Simulation summary

Task: estimate the MS1 result for SnGeSeTe (Pm).
Answer: computed energy band gap 0.20 eV

Q: What does HSE12s give for orthorhombic VWAgPt (Pmmm, #47)?
A: The computed energy band gap is 0.00 eV.